Simulation summary

Crystal	Case	Method	Remark	EB(Hf 4f) − EB(Hf 4f, perfect crystal) [eV]
m-hafnium(IV) oxide	Sn_Hf-C_O, charge -2, on the O site with 4 Hf at 2.14 to 2.25 Å, atom: Hf with 6 O at 2.08 to 2.27 Å and 1 C at 2.18 Å, 2.2 Å from the defect	HSE06 ΔSCF on r2SCAN geometries	such values missed their lab check, which had only other elements; the frozen core may make Hf's shifts 10 to 20% too large	-1.39